DFT results

With CCSD(T)//ωB97X-D3(BJ), we obtain for the gas-phase dissociation GeCl(NMe2) → GeCl + NMe2 (remark: not checked against measurements) a BDE at 0 K of 3.42 eV.